DFT results

1. CaPd2Ga3 (P6/mmm): HSE12+SOC calculated band gap 0.00 eV
2. BSe (R-3m): r2SCAN+rVV10 volume 16.3 Å³/atom